First-principles data

Within DFT-PBEsol, O incorporated on the As sublattice in aluminium arsenide (charge -1, O relaxed off the site) is found to have an O self-force constant along the softest principal axis of 3.6 eV/Å², an intermediate principal value of the onsite force-constant tensor Φii of the oxygen atom of 8.4 eV/Å² and an O self-force constant along the stiffest principal axis of 16.4 eV/Å².